[WC] V2Mn3CoGe2 (R3m) (remark: doubtful: the average over energy may be far from the value at the Fermi level itself, and can even change the other way): average DOS within approximately ±0.2 eV of the Fermi level = 0.309 states/eV per atom
[rVV10] rhombohedral CGa4F6O (R3m), at 1 GPa: volume = 16.9 A^3/atom
[DFT-PBEsol] tetragonal Fe2CrCSn (P4/mmm), +1% biaxial strain in the (001) plane (remark: doubtful): magnetocrystalline anisotropy energy (MAE, easy axis positive) = 0.030 meV atom⁻¹, magneto-crystalline anisotropy energy (MAE) per volume (positive values favour an easy axis) = 0.409 MJ/m³
[PET-OMAD-S+D3(BJ) (machine-learned potential)] tetragonal RbMg4Bi3 (P4/mmm) (remark: without LO-TO splitting): maximum zone-center phonon frequency (no LO-TO splitting) = 263 cm⁻¹